Q: What does PBE give for AuZn2Sn2 (space group Ccc2) (+1.5% uniaxial strain along [010], other dimensions held) (remark: doubtful)?
A: The energy difference ΔE with respect to the unstrained lattice is 1.101 meV/atom.

Task: estimate the revPBE+D3(BJ) result for ordered CdSe₀.₅Te₀.₅ (space group R3m) (+2% biaxial strain in the (0001) plane, other dimensions held).
Answer: energy difference ΔE with respect to the unstrained lattice 7.993 meV/atom and direction-averaged in-plane stress σ_ip (positive for tension) 1.942 GPa

Task: estimate the PET-OMAD-S (machine-learned potential) result for InAl2Sb3 (space group P3m1) (+0.5% uniaxial strain along [1-100]).
Answer: energy difference ΔE with respect to the unstrained lattice 0.188 meV/atom and uniaxial normal stress (compression negative) 0.358 GPa

Q: What does PET-MAD-S 1.6 (machine-learned potential) give for Hf₂CN (space group P4/mmm) (+1% biaxial strain in the (100) plane)?
A: The energy difference ΔE with respect to the unstrained lattice is 3.527 meV/atom and the direction-averaged in-plane stress σ_ip (positive for tension) is 4.650 GPa.

Q: What does Stillinger-Weber (force field) give for Zn₂Cd₄Se₃Te₃ (space group Cm) (-1.2% uniaxial strain along [010])?
A: The energy difference ΔE with respect to the unstrained lattice is 0.776 meV/atom and the uniaxial normal stress (compression negative) is -0.726 GPa.

Q: What does MACE-MPA-0 (machine-learned potential) give for Pb₂Si (space group Imm2) (-1.5% uniaxial strain along [100])?
A: The energy difference ΔE with respect to the unstrained lattice is 0.562 meV/atom and the uniaxial normal stress (compression negative) is -0.348 GPa.

Task: estimate the MACE-MPA-0 (machine-learned potential) result for NiCu (space group C2/m) (+3.6% shear strain between [001] and [010]).
Answer: energy difference ΔE with respect to the unstrained lattice 3.611 meV/atom and shearing stress (τ) 2.824 GPa

Q: What does PBEsol give for ordered Hg₀.₅Zn₀.₅Se (space group R3m) (+2% biaxial strain in the (0001) plane, other dimensions held)?
A: The energy difference ΔE with respect to the unstrained lattice is 6.711 meV/atom and the direction-averaged in-plane stress σ_ip (positive for tension) is 2.288 GPa.

Task: estimate the PET-MAD-S 1.6 (machine-learned potential) result for hafnium(IV) silicate (HfSiO₄) (space group Cmmm) (-1.2% biaxial strain in the (100) plane).
Answer: energy difference ΔE with respect to the unstrained lattice 5.181 meV/atom and direction-averaged in-plane stress σ_ip (positive for tension) -6.848 GPa

Task: estimate the PET-MAD-S 1.6 (machine-learned potential) result for divanadium trioxide (V₂O₃) (space group R3̄m) (+1.6% biaxial strain in the (0001) plane).
Answer: energy difference ΔE with respect to the unstrained lattice 9.258 meV/atom and direction-averaged in-plane stress σ_ip (positive for tension) 5.259 GPa

Q: What does MACE-MPA-0+D3(BJ) (machine-learned potential) give for ilmenite-type cadmium metastannate (+3% biaxial strain in the (10-10) plane, other dimensions held)?
A: The energy difference ΔE with respect to the unstrained lattice is 20.40 meV/atom and the direction-averaged in-plane stress σ_ip (positive for tension) is 7.678 GPa.

Task: estimate the MACE-MPA-0 (machine-learned potential) result for LiInO (space group P4/mmm) (+1% biaxial strain in the (001) plane).
Answer: energy difference ΔE with respect to the unstrained lattice 1.107 meV/atom and direction-averaged in-plane stress σ_ip (positive for tension) 1.268 GPa

Task: estimate the PET-OMAD-S (machine-learned potential) result for AlTc₂ (space group I4/mmm) (-2.25% uniaxial strain along [001]).
Answer: energy difference ΔE with respect to the unstrained lattice 2.542 meV/atom and uniaxial normal stress (compression negative) -2.726 GPa

Task: estimate the EAM (force field) result for ordered W₀.₅Mo₀.₅ (space group Cmmm) (-4.5% biaxial strain in the (001) plane).
Answer: energy difference ΔE with respect to the unstrained lattice 116.2 meV/atom and direction-averaged in-plane stress σ_ip (positive for tension) -28.14 GPa

Q: What does GFN1-xTB (tight binding) give for carborundum (SiC) (space group P6̄m2) (+3.6% biaxial strain in the (0001) plane)?
A: The energy difference ΔE with respect to the unstrained lattice is 70.39 meV/atom and the direction-averaged in-plane stress σ_ip (positive for tension) is 18.38 GPa.

Q: What does SevenNet-l3i5 (machine-learned potential) give for AlFeBi₂O₆ (space group R3̄) (+1% biaxial strain in the (0001) plane)?
A: The energy difference ΔE with respect to the unstrained lattice is 2.028 meV/atom and the direction-averaged in-plane stress σ_ip (positive for tension) is 2.716 GPa.

Q: What does PET-OMat-S (machine-learned potential) give for an ultrathin sheet of W₃S₅Te (-0.75% biaxial strain in its plane)?
A: The energy difference ΔE with respect to the unstrained lattice is 1.626 meV/atom and the avg. in-plane σ_2D (tension > 0) is -1.158 N/m.

Q: What does MACE-MPA-0 (machine-learned potential) give for Bi₂In₂Ni₃ (space group C2/m) (-2.4% biaxial strain in the (010) plane)?
A: The energy difference ΔE with respect to the unstrained lattice is 6.358 meV/atom and the direction-averaged in-plane stress σ_ip (positive for tension) is -2.277 GPa.

Q: What does PET-OMat-S+D3(BJ) (machine-learned potential) give for ordered MoS₀.₂₅Se₁.₇₅ (space group Cm) (+1.6% uniaxial strain along [010])?
A: The energy difference ΔE with respect to the unstrained lattice is 2.435 meV/atom and the uniaxial normal stress (compression negative) is 2.442 GPa.

Task: estimate the LDA result for CaCu5-type YCu5 (space group P6/mmm) (-1.5% biaxial strain in the (0001) plane, other dimensions held).
Answer: energy difference ΔE with respect to the unstrained lattice 6.180 meV/atom and direction-averaged in-plane stress σ_ip (positive for tension) -4.866 GPa

Q: What does PET-OMat-S+D3(BJ) (machine-learned potential) give for AlBNP (space group P6̄m2) (+1.5% biaxial strain in the (0001) plane)?
A: The energy difference ΔE with respect to the unstrained lattice is 11.32 meV/atom and the direction-averaged in-plane stress σ_ip (positive for tension) is 8.305 GPa.

Q: What does PET-OMat-S (machine-learned potential) give for BaTeSe (space group Fmmm) (+1% biaxial strain in the (010) plane, other dimensions held)?
A: The energy difference ΔE with respect to the unstrained lattice is 1.787 meV/atom and the direction-averaged in-plane stress σ_ip (positive for tension) is 0.772 GPa.

Q: What does PBEsol give for AlGaNP (space group Cm) (+1.6% biaxial strain in the (001) plane, other dimensions held)?
A: The energy difference ΔE with respect to the unstrained lattice is 6.277 meV/atom and the direction-averaged in-plane stress σ_ip (positive for tension) is 4.138 GPa.

Task: estimate the PBEsol result for Mo₅B₆ (space group Cmmm) (+3% biaxial strain in the (001) plane).
Answer: energy difference ΔE with respect to the unstrained lattice 32.39 meV/atom and direction-averaged in-plane stress σ_ip (positive for tension) 16.97 GPa